Calculated properties

We ran r2SCAN+rVV10 on a C atom (bonded to 2 H and 2 C) of intact adsorbed butanal on Mo(110) (clean surface) (coverage 0.89 per nm²) and found that its length of the C–H bond is 1.10 Å, its smallest bond length d(C–C) is 1.52 Å, its largest bond length d(C–C) is 1.53 Å and its height relative to the topmost heavy atom of the surface before adsorption is 3.6 Å. When an O atom (bonded to 1 In, 1 Ga and 2 Zn; 2.57 Å from the defect) at interstitial H (charge -1; as H on metal; nearest metals Zn at 1.7 Å, In at 1.8 Å, Ga at 3.0 Å, Zn at 3.0 Å and Ga at 3.5 Å) in amorphous InGaZnO₄ cooled from the melt at 270 K/ps is calculated with r²SCAN (remark: such values missed their lab check; a learned potential made the glass; usually not the lowest form at this charge), the C_Q(¹⁷O) is -3.10 MHz and the EFG asymmetry parameter η is 0.21. We ran PBE0-D3(BJ)//ωB97X-D3(BJ) on the dissociative (e,2e) ionization of gas-phase HfF(OH)₂ to OH⁺ and neutral HfF(OH) (remark: not checked against measurements) and found that its thermodynamic threshold energy at 0 K is 18.43 eV. We ran harmonic transition-state theory on RPBE//rev-vdW-DF2 on the decomposition of adsorbed Si(CH₃)₂(OC(CH₃)(CHC(CH₃)(O))) to adsorbed Si(CH₃)(OC(CH₃)(CHC(CH₃)(O))) and adsorbed CH₃ on Ir(111) and found that its 200 °C forward rate constant, log10(k/s⁻¹) is 7.2, its 300 °C forward rate constant, log10(k/s⁻¹) is 8.0, its 400 °C forward rate constant, log10(k/s⁻¹) is 8.6 and its log10 of the reverse rate constant in s⁻¹ at 300 °C, per site at unit coverages is 3.9. We ran optB88-vdW//rev-vdW-DF2 on the reaction 2 Mo(s) + B2H6(g) → 2 MoB(s) + 3 H2(g) (remark: not checked against measurements) and found that its reaction energy from total electronic energies is -1.77 eV, its Δ_rG at 200 °C, p_i = 1 bar for every gas is -3.10 eV, its Δ_rG at 300 °C, p_i = 1 bar for every gas is -3.30 eV and its Δ_rG at 400 °C, p_i = 1 bar for every gas is -3.51 eV. We ran RPBE on B2 NiAl [No. 221] (remark: not checked against measurements) and found that its G/A (ballistic) across (001) is 0.961 ×10¹⁵ S/m², its G/A (ballistic) across (110) is 0.997 ×10¹⁵ S/m², its G/A (ballistic) across (111) is 1.04 ×10¹⁵ S/m² and its average Sharvin conductance per unit area over all plane orientations is 0.999 ×10¹⁵ S/m². When a Ga atom (bonded to 4 N at 1.92 to 1.95 Å; 3.8 Å from the defect's centre; 4.2 Å into the GaN from the interface at the N face (000-1) of GaN) at interstitial H (charge -1; 5.5 Å into the GaN from the interface at the Ga face (0001) of GaN) in a stack of pseudomorphic Al0.25Ga0.75N on GaN(0001) is calculated with PBEsol ΔSCF on HSE06 geometries (remark: atoms' shifts narrowly missed their lab check; one small model of the interface; the alloy is an ordered stand-in), the Ga 2p core-level shift (CLS) from the mean binding energy inside the GaN in the absence of the defect is -0.44 eV, the gallium 2p chemical shift excluding final-state screening, referred to the average photoemission line inside the GaN without the defect is -0.43 eV and the screening contribution to the Ga 2p core-level shift, referenced to the average inside the GaN without the defect is -0.01 eV. When bis(tert-butylimido)bis(dimethylamido)molybdenum adsorbed on a full inhibitor layer of butylphosphonic acid (bound by BuPO3H2 + OH* → PC4H10O3* + H2O; 3.4 per nm²), less one molecule per cell, on a-SiO₂ slab with 4.1 surface OH per nm² (1.45 nm² cell) is calculated with transition-state theory on ωB97M-V//r2SCAN+rVV10 (remark: not checked against measurements; one patch of a glass that a learned potential made; the slab has a lower form; with estimated vibrations), the molecular desorption activation energy from the local Arrhenius slope at 250 °C is 1.10 eV, the log10 of the molecular desorption rate constant in s⁻¹ at 150 °C is 6.6, the log10 of the molecular desorption rate constant in s⁻¹ at 250 °C is 9.1 and the log10 of the molecular desorption rate constant in s⁻¹ at 350 °C is 10.8.